Simulation summary

amorphous InGaZnO₄ cooled from the melt at 270 K/ps, H atom (neighbours Ga at 1.68 Å (which has 4 O), Zn at 1.97 Å (3 O); nearest O at 2.50 and 2.67 Å) at an O vacancy holding one H (charge -1; as H on metal; the missing O was bonded to 1 In, 1 Ga and 2 Zn; nearest metals Ga at 1.9 Å, In at 2.2 Å, Zn at 2.2 Å, Zn at 2.7 Å and Zn at 3.6 Å) | LAK on r²SCAN geometries (remark: such values missed their lab check, which had only other elements; a learned potential made the glass; it may ionize in a larger cell; metals trap two of the electrons, and in HSE06 such forms are almost never as stable as charge +1) | quadrupole coupling C_Q of ²H: 0.052 MHz | field-gradient asymmetry η: 0.13